Computed values

r2SCAN+rVV10 run on Cl2 Ni1 O8 (R-3) finished: absolute value of the nuclear quadrupole coupling constant of chlorine = 6.71 MHz, highest ν_NQR(Cl) = 3.35 MHz
r2SCAN+rVV10 run on Bi1 Cs1 Eu1 (P4/nmm) finished: absolute value of the nuclear quadrupole coupling constant of europium = 125 MHz, highest ν_NQR(Eu) = 37.4 MHz, EFG Vzz (Bi) = 11.2 ×10²¹ V/m², EFG asymmetry parameter η at the Bi site = 0.00, absolute value of the nuclear quadrupole coupling constant of bismuth = 114 MHz, highest ν_NQR(Bi) = 19.1 MHz